Relaxed structures from a DFT study of O on C's site at the C core of the basal 90° Shockley partial in SiC (P63mc)

They can include metastable forms and reference structures, such as a clean host or a free molecule. Learned potentials proposed many of the starting structures, and made any amorphous part.

The defect in the dipole's cell (C447OSi448), relaxed in r2SCAN:
896
Lattice="19.5304 -20.1947 -1.4829 17.7455 20.1947 1.5496 0 0 12.3107" pbc="T T T"
C 7.01 -2.967 -0.083
Si 5.326 -2.273 -0.077
C 19.097 -17.974 -0.017
Si 20.896 -17.352 -0.01
C 20.984 -15.461 0.008
C 15.687 -15.423 -0.006
Si 17.461 -14.802 0.003
Si 22.782 -14.848 0.02
C 17.499 -12.909 0.02
C 22.818 -12.941 0.035
Si 15.736 -12.273 0.018
Si 21.044 -12.296 0.031
C 10.429 -10.406 0.022
C 15.735 -10.394 0.032
C 21.054 -10.401 0.044
Si 13.962 -9.772 0.03
Si 19.273 -9.765 0.042
C 8.646 -7.942 0.006
C 13.939 -7.894 0.044
Si 10.418 -7.345 0.031
C 10.411 -5.497 0.049
C 31.803 -5.319 0.033
Si 6.935 -4.843 -0.031
Si 28.174 -4.579 0.039
C 33.719 -2.814 0.004
C 28.164 -2.604 0.005
Si 31.953 -2.151 -0.014
Si 26.393 -12.328 0.052
C 26.4 -10.408 0.056
Si 24.62 -9.759 0.054
C 19.251 -7.868 0.057
C 24.614 -7.84 0.066
C 29.969 -7.828 0.054
Si 15.696 -7.257 0.052
Si 21.023 -7.237 0.064
Si 26.396 -7.184 0.068
C 15.647 -5.374 0.071
C 20.969 -5.344 0.083
C 26.38 -5.262 0.082
Si 12.143 -4.815 0.067
Si 17.396 -4.729 0.079
Si 22.738 -4.698 0.093
C 12.101 -2.937 0.102
C 17.291 -2.837 0.098
C 22.624 -2.803 0.121
Si 10.343 -2.405 0.122
Si 15.5 -2.218 0.098
Si 20.798 -2.19 0.111
Si 26.223 -2.078 0.133
C 15.31 -0.332 0.107
C 20.586 -0.306 0.129
Si 13.509 0.287 0.125
Si 18.782 0.322 0.112
Si 24.05 0.369 0.192
C 25.843 -0.221 0.301
C 9.98 -0.573 0.389
C 8.441 -0.547 1.086
C 29.612 -0.195 1.308
Si 7.902 -2.358 1.431
C 2.885 -0.33 1.437
Si 4.685 0.252 1.399
Si 31.4 0.387 1.433
Si 18.239 -17.335 1.523
C 18.327 -15.444 1.54
Si 14.832 -14.773 1.535
Si 20.11 -14.819 1.548
Si 7.765 -7.337 1.539
C 7.776 -5.481 1.52
C 4.4 -2.881 1.464
C 30.988 -2.76 1.537
Si 2.672 -2.228 1.467
Si 34.651 -2.188 1.537
Si 29.2 -2.052 1.505
C 34.861 -0.294 1.502
Si 36.661 0.33 1.519
C 4.975 2.105 1.506
C 31.581 2.276 1.505
Si 6.86 2.693 1.487
Si 33.354 2.884 1.522
Si 28.166 3.025 1.528
C 6.842 4.628 1.516
C 28.18 4.874 1.543
Si 29.949 5.457 1.543
C 12.209 9.781 1.55
Si 10.429 10.435 1.545
C 15.794 12.309 1.535
C 21.096 12.285 1.541
Si 17.577 12.928 1.534
Si 22.869 12.889 1.541
Si 12.236 12.972 1.532
C 17.63 14.82 1.516
C 22.903 14.768 1.522
Si 19.417 15.444 1.512
Si 14.086 15.483 1.511
C 19.527 17.341 1.487
Si 17.785 17.99 1.486
C 25.494 -12.969 1.582
C 14.856 -12.89 1.554
C 20.151 -12.921 1.565
Si 13.091 -12.264 1.553
Si 18.383 -12.285 1.563
Si 23.718 -12.312 1.576
C 13.086 -10.398 1.566
C 18.389 -10.397 1.577
C 23.727 -10.404 1.589
Si 11.312 -9.793 1.565
Si 16.613 -9.763 1.575
Si 21.944 -9.764 1.587
Si 27.291 -9.756 1.597
C 11.298 -7.93 1.574
C 16.588 -7.874 1.59
C 21.928 -7.859 1.601
C 27.293 -7.826 1.604
Si 13.052 -7.287 1.586
Si 18.353 -7.245 1.598
Si 23.706 -7.217 1.608
Si 29.075 -7.175 1.592
C 13.02 -5.414 1.607
C 18.297 -5.358 1.617
C 23.665 -5.317 1.626
C 29.086 -5.24 1.58
Si 9.542 -4.897 1.589
Si 14.758 -4.75 1.614
Si 20.056 -4.718 1.625
Si 25.443 -4.65 1.631
Si 30.915 -4.662 1.569
C 9.558 -3.072 1.632
C 14.673 -2.861 1.637
C 19.941 -2.824 1.647
Si 12.899 -2.256 1.641
Si 18.134 -2.203 1.642
C 10.589 2.118 1.595
C 15.954 2.204 1.63
C 21.256 2.229 1.639
C 26.431 2.392 1.638
Si 12.356 2.796 1.61
Si 17.714 2.838 1.627
Si 22.992 2.878 1.642
C 12.268 4.693 1.589
C 17.626 4.728 1.604
C 22.927 4.763 1.609
Si 8.645 5.281 1.558
Si 14.044 5.343 1.592
Si 19.388 5.366 1.603
Si 24.668 5.436 1.596
C 8.641 7.213 1.553
C 14.004 7.248 1.574
C 19.345 7.259 1.582
C 24.646 7.306 1.578
C 29.955 7.326 1.561
Si 12.214 7.87 1.564
Si 17.564 7.881 1.577
Si 22.872 7.898 1.58
Si 28.181 7.93 1.563
C 17.551 9.772 1.559
C 22.857 9.77 1.565
Si 15.776 10.407 1.552
Si 21.089 10.397 1.559
Si 26.397 10.389 1.566
C 25.351 -2.749 1.668
Si 23.488 -2.16 1.666
C 12.723 -0.368 1.667
C 17.938 -0.317 1.654
C 23.223 -0.281 1.717
Si 10.94 0.222 1.735
Si 16.129 0.31 1.656
Si 21.424 0.337 1.674
Si 26.622 0.546 1.883
Si 28.827 0.551 2.812
O 5.139 -0.537 2.947
Si 8.363 0.185 2.922
Si 6.921 -4.825 3.032
C 6.965 -2.937 2.962
Si 5.254 -2.334 3.008
C 32.225 -0.263 2.985
Si 2.033 0.314 2.993
Si 34.021 0.349 3.034
C 7.863 2.086 2.99
C 2.237 2.199 3.007
C 29.007 2.398 3.046
Si 4.061 2.793 3.012
C 4.137 4.691 3.034
Si 5.946 5.301 3.045
Si 22.051 15.41 3.049
C 16.875 17.359 3.03
C 19.097 -17.975 3.06
Si 20.896 -17.354 3.067
C 20.985 -15.462 3.083
C 15.688 -15.423 3.072
Si 17.461 -14.802 3.081
Si 22.782 -14.848 3.089
C 17.499 -12.909 3.098
C 22.818 -12.94 3.109
Si 15.736 -12.273 3.096
Si 21.045 -12.297 3.107
Si 26.393 -12.329 3.126
C 10.428 -10.404 3.1
C 15.735 -10.394 3.11
C 21.054 -10.401 3.122
C 26.399 -10.408 3.132
Si 13.962 -9.771 3.109
Si 19.274 -9.765 3.12
Si 24.62 -9.759 3.131
C 8.645 -7.935 3.083
C 13.94 -7.892 3.123
C 19.251 -7.868 3.135
C 24.614 -7.84 3.144
C 29.969 -7.829 3.132
Si 10.416 -7.33 3.112
Si 15.696 -7.255 3.132
Si 21.023 -7.237 3.142
Si 26.396 -7.185 3.146
C 10.403 -5.477 3.131
C 31.803 -5.319 3.11
Si 12.132 -4.79 3.142
Si 28.174 -4.579 3.117
C 33.721 -2.814 3.081
C 28.164 -2.604 3.083
Si 31.955 -2.151 3.063
C 34.199 2.239 3.059
Si 9.642 2.752 3.112
Si 30.764 2.947 3.051
C 9.574 4.66 3.106
C 14.951 4.715 3.139
C 20.284 4.739 3.147
C 25.549 4.836 3.136
C 30.811 4.821 3.077
Si 11.353 5.319 3.122
Si 16.722 5.355 3.138
Si 22.037 5.384 3.144
Si 27.302 5.473 3.092
C 11.326 7.233 3.105
C 16.679 7.254 3.118
C 22 7.271 3.122
C 27.297 7.334 3.1
Si 9.537 7.86 3.093
Si 14.892 7.876 3.112
Si 20.224 7.885 3.119
Si 25.522 7.92 3.113
C 9.538 9.784 3.084
C 14.883 9.774 3.094
C 20.208 9.769 3.101
C 25.512 9.782 3.107
Si 13.105 10.417 3.088
Si 18.437 10.402 3.095
Si 23.738 10.392 3.101
C 13.121 12.328 3.073
C 18.451 12.298 3.076
C 23.737 12.267 3.085
Si 14.913 12.942 3.071
Si 20.227 12.914 3.075
C 14.964 14.839 3.053
C 20.273 14.803 3.055
Si 16.763 15.46 3.051
C 15.646 -5.373 3.152
C 20.969 -5.344 3.161
C 26.38 -5.262 3.159
Si 17.394 -4.728 3.159
Si 22.738 -4.698 3.171
C 12.076 -2.904 3.171
C 17.286 -2.836 3.18
C 22.624 -2.803 3.2
Si 10.314 -2.313 3.165
Si 15.491 -2.217 3.184
Si 20.797 -2.19 3.19
Si 26.223 -2.078 3.21
C 10.139 -0.424 3.234
C 15.284 -0.331 3.208
C 20.585 -0.305 3.209
Si 13.464 0.283 3.237
Si 18.78 0.322 3.194
C 13.266 2.178 3.175
C 18.615 2.215 3.172
C 23.871 2.26 3.187
Si 15.037 2.821 3.167
Si 20.365 2.852 3.173
Si 25.572 2.974 3.175
Si 24.05 0.369 3.27
C 25.843 -0.221 3.378
C 7.553 -0.54 4.319
C 29.614 -0.195 4.385
Si 7.763 -2.306 4.542
C 2.869 -0.331 4.535
Si 31.402 0.387 4.51
C 4.966 2.104 4.507
Si 6.845 2.706 4.516
C 17.978 19.885 4.541
Si 18.24 -17.336 4.601
C 18.328 -15.445 4.617
Si 14.832 -14.773 4.613
Si 20.112 -14.819 4.625
C 14.856 -12.89 4.631
C 20.152 -12.921 4.642
Si 13.091 -12.264 4.63
Si 18.384 -12.286 4.64
C 13.086 -10.397 4.643
Si 11.311 -9.791 4.64
C 11.298 -7.928 4.647
Si 7.764 -7.322 4.612
C 7.766 -5.457 4.591
Si 9.52 -4.837 4.65
Si 30.916 -4.662 4.646
C 4.399 -2.881 4.563
C 30.989 -2.76 4.614
Si 2.668 -2.227 4.56
Si 34.651 -2.188 4.615
Si 29.201 -2.052 4.582
C 34.861 -0.294 4.579
Si 4.675 0.238 4.56
Si 36.66 0.329 4.599
C 31.582 2.276 4.582
Si 33.356 2.883 4.6
Si 28.166 3.025 4.606
C 6.838 4.637 4.571
C 28.18 4.874 4.621
Si 8.643 5.277 4.632
Si 29.948 5.457 4.62
C 8.641 7.211 4.631
C 29.954 7.327 4.638
Si 12.212 7.868 4.646
Si 28.18 7.931 4.641
C 12.208 9.78 4.63
C 17.55 9.771 4.636
C 22.857 9.772 4.642
Si 10.429 10.435 4.623
Si 15.775 10.407 4.631
Si 21.088 10.398 4.637
Si 26.397 10.394 4.644
C 15.794 12.309 4.613
C 21.095 12.286 4.618
Si 17.576 12.928 4.612
Si 22.867 12.892 4.619
Si 12.236 12.972 4.61
C 17.63 14.82 4.594
C 22.894 14.772 4.598
Si 19.417 15.443 4.592
Si 14.087 15.482 4.589
C 19.528 17.342 4.568
Si 17.784 17.989 4.565
C 25.493 -12.966 4.656
Si 23.718 -12.311 4.652
C 18.389 -10.397 4.655
C 23.727 -10.403 4.666
Si 16.614 -9.763 4.653
Si 21.944 -9.764 4.664
Si 27.29 -9.756 4.674
C 16.588 -7.874 4.668
C 21.928 -7.859 4.679
C 27.293 -7.826 4.681
Si 13.05 -7.281 4.66
Si 18.353 -7.245 4.676
Si 23.706 -7.217 4.685
Si 29.075 -7.176 4.67
C 13.012 -5.406 4.679
C 18.297 -5.357 4.695
C 23.665 -5.317 4.704
C 29.086 -5.24 4.658
Si 14.749 -4.744 4.691
Si 20.055 -4.717 4.703
Si 25.443 -4.65 4.709
C 9.498 -2.974 4.681
C 14.648 -2.853 4.716
C 19.939 -2.824 4.726
C 25.351 -2.749 4.746
Si 12.86 -2.245 4.725
Si 18.131 -2.202 4.721
Si 23.489 -2.159 4.743
C 17.933 -0.316 4.735
Si 16.121 0.31 4.742
C 10.533 2.118 4.707
C 15.951 2.204 4.712
C 21.256 2.229 4.717
C 26.431 2.392 4.716
Si 12.325 2.777 4.708
Si 17.712 2.838 4.707
Si 22.992 2.878 4.72
C 12.255 4.681 4.671
C 17.625 4.728 4.683
C 22.927 4.763 4.687
Si 14.035 5.335 4.673
Si 19.387 5.366 4.681
Si 24.668 5.436 4.674
C 14 7.243 4.653
C 19.344 7.259 4.66
C 24.646 7.307 4.655
Si 17.563 7.88 4.655
Si 22.872 7.899 4.657
C 12.58 -0.368 4.797
C 23.224 -0.28 4.795
Si 21.425 0.337 4.752
Si 10.686 0.215 4.855
Si 26.623 0.546 4.96
Si 7.268 0.201 5.896
Si 28.827 0.551 5.888
C 19.099 -17.975 6.139
Si 20.899 -17.353 6.147
C 15.688 -15.423 6.149
Si 6.914 -4.846 6.13
C 6.959 -2.993 6.095
Si 5.284 -2.268 6.116
Si 31.955 -2.151 6.141
C 5.439 -0.379 6.107
C 32.226 -0.263 6.063
Si 2.027 0.311 6.086
Si 34.022 0.348 6.113
C 7.656 2.091 6.086
C 2.237 2.198 6.084
C 34.2 2.238 6.137
C 29.007 2.398 6.123
Si 4.064 2.79 6.08
Si 30.765 2.947 6.128
C 4.137 4.691 6.1
Si 5.944 5.306 6.114
Si 14.913 12.942 6.149
C 14.964 14.839 6.131
C 20.272 14.803 6.136
Si 22.051 15.409 6.138
Si 16.763 15.46 6.13
C 16.876 17.358 6.109
C 20.987 -15.461 6.161
Si 17.463 -14.802 6.158
Si 22.784 -14.848 6.167
C 17.499 -12.909 6.176
C 22.82 -12.939 6.186
Si 15.736 -12.273 6.173
Si 21.046 -12.297 6.184
Si 26.391 -12.328 6.204
C 10.427 -10.404 6.175
C 15.735 -10.394 6.187
C 21.054 -10.401 6.199
C 26.399 -10.408 6.21
Si 13.961 -9.77 6.184
Si 19.274 -9.765 6.197
Si 24.619 -9.759 6.209
C 8.642 -7.933 6.156
C 13.938 -7.891 6.197
C 19.251 -7.868 6.212
C 24.614 -7.841 6.221
C 29.969 -7.829 6.209
Si 10.41 -7.325 6.177
Si 15.695 -7.254 6.207
Si 21.023 -7.237 6.22
Si 26.396 -7.185 6.223
C 10.392 -5.468 6.188
C 15.642 -5.371 6.227
C 20.97 -5.344 6.238
C 26.38 -5.262 6.237
C 31.803 -5.319 6.188
Si 12.124 -4.794 6.218
Si 17.391 -4.727 6.235
Si 22.738 -4.698 6.248
Si 28.174 -4.58 6.194
C 33.722 -2.814 6.159
C 28.164 -2.604 6.16
C 18.616 2.216 6.249
Si 9.537 2.674 6.207
Si 15.031 2.818 6.245
C 9.53 4.617 6.19
C 14.946 4.711 6.217
C 20.284 4.739 6.225
C 25.549 4.836 6.213
C 30.812 4.821 6.155
Si 11.326 5.292 6.2
Si 16.719 5.354 6.216
Si 22.037 5.384 6.221
Si 27.302 5.473 6.17
C 11.314 7.218 6.183
C 16.677 7.252 6.196
C 22 7.271 6.199
C 27.296 7.334 6.178
Si 9.534 7.859 6.171
Si 14.89 7.873 6.19
Si 20.223 7.884 6.196
Si 25.522 7.921 6.19
C 9.537 9.783 6.162
C 14.882 9.772 6.172
C 20.207 9.768 6.178
C 25.511 9.783 6.183
Si 13.104 10.416 6.166
Si 18.437 10.402 6.172
Si 23.739 10.395 6.178
C 13.121 12.328 6.151
C 18.45 12.297 6.154
C 23.737 12.271 6.161
Si 20.226 12.913 6.154
C 12.056 -2.911 6.252
C 17.278 -2.834 6.256
C 22.624 -2.803 6.277
Si 10.28 -2.364 6.265
Si 15.48 -2.215 6.258
Si 20.797 -2.189 6.267
Si 26.224 -2.078 6.288
C 15.259 -0.33 6.283
C 20.585 -0.305 6.286
Si 13.423 0.28 6.316
Si 18.78 0.323 6.271
Si 24.051 0.369 6.347
C 13.258 2.174 6.256
C 23.871 2.261 6.265
Si 20.365 2.852 6.25
Si 25.572 2.974 6.252
C 9.841 -0.537 6.53
C 25.844 -0.221 6.456
C 8.233 -0.547 7.261
C 29.613 -0.195 7.463
C 4.394 -2.892 7.648
Si 7.861 -2.382 7.595
Si 2.675 -2.223 7.645
C 2.852 -0.327 7.634
Si 4.655 0.287 7.632
Si 31.401 0.387 7.587
C 4.918 2.172 7.633
Si 6.769 2.764 7.618
Si 17.783 17.989 7.647
C 17.972 19.884 7.624
Si 18.241 -17.334 7.679
C 23.659 -15.484 7.712
C 18.329 -15.444 7.695
Si 14.832 -14.773 7.69
Si 20.114 -14.818 7.703
C 25.491 -12.956 7.74
C 14.856 -12.89 7.709
C 20.154 -12.92 7.721
Si 13.091 -12.264 7.707
Si 18.385 -12.285 7.718
Si 23.715 -12.31 7.733
C 13.085 -10.396 7.719
C 18.389 -10.397 7.732
C 23.725 -10.402 7.744
Si 11.31 -9.791 7.714
Si 16.613 -9.763 7.73
Si 21.943 -9.764 7.742
C 11.294 -7.926 7.718
C 16.588 -7.874 7.744
Si 7.763 -7.341 7.694
Si 13.049 -7.285 7.735
Si 29.075 -7.176 7.747
C 7.77 -5.488 7.676
C 29.086 -5.24 7.735
Si 9.531 -4.895 7.739
Si 30.915 -4.662 7.724
C 30.989 -2.76 7.692
Si 34.651 -2.188 7.694
Si 29.2 -2.052 7.66
C 34.861 -0.294 7.66
Si 36.66 0.329 7.682
C 31.583 2.276 7.66
Si 33.356 2.883 7.677
Si 28.166 3.025 7.683
C 6.819 4.67 7.664
C 12.244 4.672 7.748
C 28.18 4.874 7.698
Si 8.63 5.278 7.713
Si 14.028 5.331 7.749
Si 29.948 5.457 7.698
C 8.639 7.212 7.709
C 13.996 7.239 7.73
C 19.344 7.259 7.737
C 24.646 7.307 7.732
C 29.954 7.327 7.716
Si 12.207 7.861 7.721
Si 17.563 7.879 7.732
Si 22.872 7.899 7.734
Si 28.18 7.932 7.717
C 12.206 9.776 7.706
C 17.55 9.77 7.714
C 22.857 9.772 7.718
Si 10.428 10.434 7.7
Si 15.775 10.406 7.708
Si 21.087 10.396 7.714
Si 26.396 10.395 7.718
C 15.793 12.308 7.69
C 21.092 12.281 7.696
Si 17.576 12.927 7.69
Si 22.864 12.886 7.698
Si 12.236 12.972 7.687
C 17.629 14.82 7.673
C 22.889 14.759 7.681
Si 19.416 15.443 7.674
Si 14.087 15.483 7.667
C 19.526 17.34 7.654
Si 27.29 -9.757 7.753
C 21.928 -7.859 7.756
C 27.293 -7.827 7.759
Si 18.352 -7.245 7.753
Si 23.706 -7.217 7.763
C 13.01 -5.411 7.753
C 18.296 -5.357 7.771
C 23.665 -5.317 7.781
Si 14.747 -4.746 7.767
Si 20.055 -4.717 7.78
Si 25.444 -4.65 7.786
C 9.54 -3.064 7.79
C 14.644 -2.854 7.792
C 19.938 -2.824 7.802
C 25.352 -2.749 7.823
Si 12.853 -2.252 7.802
Si 18.129 -2.202 7.796
Si 23.49 -2.16 7.82
C 17.93 -0.316 7.808
Si 16.115 0.31 7.811
Si 21.428 0.338 7.828
C 10.511 2.09 7.784
C 15.951 2.203 7.786
C 21.258 2.23 7.794
C 26.431 2.392 7.793
Si 12.309 2.768 7.78
Si 17.712 2.838 7.783
Si 22.993 2.878 7.797
C 17.624 4.727 7.759
C 22.927 4.763 7.764
Si 19.387 5.366 7.758
Si 24.668 5.436 7.751
C 12.562 -0.372 7.877
C 23.226 -0.28 7.872
Si 10.675 0.191 7.985
Si 26.623 0.546 8.038
Si 7.472 0.206 8.92
Si 28.827 0.551 8.966
C 5.586 -0.369 9.104
C 32.224 -0.263 9.141
C 7.681 2.102 9.14
C 19.096 -17.973 9.22
Si 20.897 -17.349 9.228
C 20.985 -15.458 9.244
C 15.688 -15.423 9.226
Si 17.462 -14.802 9.236
C 8.644 -7.944 9.237
Si 6.926 -4.849 9.202
C 6.995 -2.978 9.156
C 33.72 -2.814 9.237
C 28.164 -2.604 9.238
Si 5.313 -2.263 9.162
Si 31.954 -2.15 9.218
Si 2.03 0.316 9.168
Si 34.019 0.349 9.191
C 2.231 2.206 9.173
C 34.201 2.239 9.215
C 29.007 2.398 9.201
Si 4.049 2.818 9.174
Si 30.765 2.947 9.206
C 30.812 4.821 9.232
Si 5.934 5.323 9.205
Si 27.303 5.473 9.247
Si 9.533 7.86 9.248
C 9.537 9.783 9.239
C 14.882 9.772 9.249
Si 13.104 10.415 9.242
Si 18.437 10.401 9.25
C 13.121 12.327 9.228
C 18.45 12.296 9.232
C 23.735 12.263 9.24
Si 14.912 12.942 9.226
Si 20.225 12.913 9.232
C 14.963 14.838 9.209
C 20.271 14.8 9.216
Si 22.049 15.412 9.217
Si 16.763 15.46 9.209
C 16.875 17.359 9.19
Si 22.782 -14.846 9.256
C 17.499 -12.909 9.253
C 22.819 -12.939 9.271
Si 15.736 -12.273 9.251
Si 21.045 -12.296 9.265
Si 26.392 -12.328 9.287
C 10.429 -10.405 9.253
C 15.735 -10.394 9.265
C 21.054 -10.4 9.277
C 26.399 -10.408 9.29
Si 13.961 -9.772 9.261
Si 19.273 -9.765 9.275
Si 24.619 -9.759 9.287
C 13.938 -7.893 9.273
C 19.251 -7.868 9.289
C 24.614 -7.84 9.299
C 29.968 -7.829 9.287
Si 10.416 -7.343 9.261
Si 15.695 -7.255 9.284
Si 21.023 -7.237 9.297
Si 26.396 -7.185 9.301
C 10.405 -5.495 9.277
C 15.643 -5.372 9.302
C 20.97 -5.344 9.315
C 26.38 -5.262 9.315
C 31.803 -5.319 9.266
Si 12.134 -4.809 9.299
Si 17.392 -4.728 9.311
Si 22.738 -4.698 9.325
Si 28.174 -4.579 9.272
C 12.078 -2.926 9.337
C 17.281 -2.835 9.331
Si 15.483 -2.217 9.331
Si 20.799 -2.189 9.343
Si 18.785 0.323 9.343
C 13.258 2.173 9.325
C 18.619 2.216 9.324
C 23.871 2.261 9.343
Si 9.551 2.688 9.282
Si 15.032 2.819 9.318
Si 20.367 2.852 9.326
Si 25.572 2.974 9.33
C 9.534 4.623 9.268
C 14.946 4.711 9.293
C 20.285 4.739 9.301
C 25.549 4.836 9.291
Si 11.328 5.295 9.279
Si 16.719 5.354 9.293
Si 22.037 5.384 9.298
C 11.315 7.219 9.262
C 16.676 7.253 9.273
C 22.001 7.27 9.276
C 27.297 7.334 9.255
Si 14.889 7.872 9.266
Si 20.224 7.884 9.273
Si 25.522 7.92 9.267
C 20.207 9.767 9.256
C 25.512 9.782 9.259
Si 23.738 10.39 9.256
C 22.624 -2.803 9.354
Si 10.312 -2.398 9.359
Si 26.224 -2.078 9.365
C 15.265 -0.331 9.354
C 20.588 -0.305 9.36
Si 13.432 0.28 9.385
Si 24.051 0.369 9.425
C 25.844 -0.221 9.534
C 9.893 -0.566 9.646
C 8.301 -0.555 10.342
C 29.612 -0.195 10.541
C 4.418 -2.881 10.711
Si 7.888 -2.385 10.671
Si 2.693 -2.222 10.71
Si 29.2 -2.052 10.738
C 2.914 -0.327 10.69
C 34.856 -0.293 10.738
Si 4.752 0.279 10.67
Si 31.4 0.387 10.665
C 4.944 2.166 10.707
C 31.582 2.277 10.738
Si 6.791 2.758 10.693
C 6.828 4.665 10.74
Si 14.086 15.483 10.744
C 19.525 17.34 10.734
Si 17.785 17.99 10.728
C 17.972 19.887 10.712
Si 18.237 -17.333 10.757
C 18.327 -15.443 10.774
Si 14.832 -14.773 10.768
Si 20.11 -14.817 10.783
C 25.494 -12.969 10.822
C 14.857 -12.891 10.786
C 20.151 -12.92 10.799
Si 13.092 -12.265 10.785
Si 18.383 -12.285 10.796
Si 23.718 -12.312 10.813
C 13.087 -10.398 10.798
C 18.389 -10.397 10.81
C 23.727 -10.404 10.823
Si 11.312 -9.796 10.795
Si 16.613 -9.764 10.807
Si 21.944 -9.764 10.82
Si 27.291 -9.755 10.831
C 11.299 -7.935 10.801
C 16.587 -7.875 10.822
C 21.928 -7.859 10.834
C 27.293 -7.826 10.837
Si 7.764 -7.343 10.771
Si 13.052 -7.291 10.815
Si 18.352 -7.245 10.83
Si 23.706 -7.217 10.841
Si 29.075 -7.175 10.825
C 7.774 -5.488 10.754
C 13.019 -5.42 10.833
C 18.297 -5.358 10.847
C 29.086 -5.24 10.813
Si 9.539 -4.909 10.821
Si 14.754 -4.75 10.845
Si 30.915 -4.662 10.801
C 30.988 -2.76 10.77
Si 34.649 -2.187 10.772
Si 36.654 0.331 10.758
Si 33.355 2.883 10.755
Si 28.166 3.025 10.761
C 12.25 4.676 10.824
C 17.627 4.728 10.835
C 22.927 4.763 10.842
C 28.18 4.874 10.776
Si 8.636 5.282 10.792
Si 14.033 5.334 10.826
Si 19.389 5.367 10.835
Si 24.668 5.436 10.829
Si 29.949 5.457 10.775
C 8.64 7.214 10.787
C 13.998 7.242 10.808
C 19.345 7.259 10.815
C 24.647 7.306 10.81
C 29.955 7.326 10.793
Si 12.209 7.864 10.798
Si 17.564 7.88 10.809
Si 22.872 7.897 10.812
Si 28.181 7.931 10.795
C 12.207 9.778 10.783
C 17.551 9.771 10.791
C 22.857 9.769 10.797
Si 10.429 10.435 10.778
Si 15.775 10.407 10.785
Si 21.088 10.396 10.792
Si 26.397 10.389 10.798
C 15.793 12.308 10.768
C 21.095 12.282 10.774
Si 17.576 12.928 10.767
Si 22.867 12.886 10.775
Si 12.236 12.972 10.764
C 17.629 14.82 10.751
C 22.898 14.761 10.757
Si 19.417 15.444 10.751
C 23.665 -5.317 10.859
Si 20.056 -4.718 10.857
Si 25.443 -4.65 10.864
C 9.557 -3.08 10.875
C 14.66 -2.858 10.87
C 19.941 -2.824 10.878
C 25.351 -2.749 10.901
Si 12.877 -2.257 10.882
Si 18.135 -2.203 10.871
Si 23.489 -2.16 10.898
C 17.943 -0.317 10.878
C 23.224 -0.281 10.95
Si 16.137 0.31 10.877
Si 21.426 0.337 10.906
C 10.531 2.087 10.853
C 15.959 2.204 10.857
C 21.256 2.229 10.872
C 26.431 2.392 10.871
Si 12.325 2.772 10.853
Si 17.716 2.839 10.857
Si 22.992 2.878 10.875
C 12.605 -0.372 10.952
Si 10.732 0.183 11.073
Si 26.622 0.546 11.116
Si 7.538 0.213 12.027
Si 28.826 0.551 12.044
C 5.627 -0.382 12.218
C 32.223 -0.263 12.219
Si 2.038 0.315 12.216
C 7.715 2.099 12.212
C 2.242 2.201 12.247
Si 34.018 0.349 12.269
C 34.198 2.239 12.293
C 29.007 2.398 12.279
Si 4.071 2.791 12.255
Si 30.764 2.947 12.283
C 9.545 4.63 12.342
C 4.139 4.69 12.281
C 30.812 4.82 12.31
Si 5.947 5.301 12.291
Si 27.303 5.473 12.325
C 11.318 7.224 12.339
C 27.297 7.334 12.333
Si 9.535 7.862 12.326
Si 14.893 7.876 12.343
Si 25.522 7.919 12.346
C 9.538 9.785 12.317
C 14.883 9.774 12.326
C 20.208 9.768 12.334
C 25.512 9.78 12.339
Si 13.105 10.417 12.319
Si 18.437 10.402 12.327
Si 23.738 10.389 12.334
C 13.121 12.328 12.306
C 18.452 12.298 12.309
C 23.737 12.262 12.318
Si 14.913 12.942 12.303
Si 20.228 12.915 12.309
C 14.963 14.838 12.287
C 20.278 14.803 12.291
Si 22.059 15.417 12.287
Si 16.762 15.46 12.285
C 16.871 17.358 12.266
C 13.285 2.18 12.393
C 18.616 2.215 12.403
C 23.871 2.26 12.421
Si 9.588 2.7 12.353
Si 15.047 2.826 12.391
Si 20.365 2.852 12.405
Si 25.572 2.974 12.408
C 14.955 4.717 12.369
C 20.284 4.739 12.379
C 25.549 4.836 12.369
Si 11.338 5.303 12.355
Si 16.724 5.357 12.369
Si 22.037 5.384 12.376
C 16.68 7.255 12.35
C 22 7.27 12.355
Si 20.224 7.884 12.351
C 17.98 19.886 13.775
